Calculated properties

SiF4 (space group C2/c) was studied in HSE06+D3 (remark: doubtful), where its hole conductivity effective mass (directional harmonic mean) equals 7.474 mₑ. Mg2SnSiN4 (space group I-42m) (+0.5% uniaxial strain along [001]) was studied in DFT-HSE06, where its computed E_gap equals 2.73 eV. Within DFT-HSE06, BaNiPb2 (space group Cmcm) (-1% uniaxial strain along [100]) is found to have a computed E_gap of 0.00 eV. Ga₄NPAs₂ (space group #5) was studied in DFT-HSE06, where its computed E_gap equals 0.81 eV. Within DFT-r2SCAN, KH₂OCl (space group #51) is found to have a formation energy per atom of -1.49 eV atom⁻¹. HfPd₄Zn (space group #216) was studied in PET-OMat-S (machine-learned potential), where its G_Hill equals 54.42 GPa, its E_Hill equals 145.5 GPa, its second-order elastic constant C11 equals 197.8 GPa, its second-order elastic constant C12 equals 124.6 GPa, its second-order elastic constant C44 equals 70.94 GPa and its Poisson's ratio (Voigt–Reuss–Hill average) equals 0.337. Ga₄TeSe₂S (space group #156) was studied in rev-vdW-DF2, where its formation energy per atom equals -0.51 eV atom⁻¹. Within DFT-HSE06, Sc8Te3Se9 (space group C2) is found to have a computed lowest direct band-gap energy E_dir of 1.224 eV.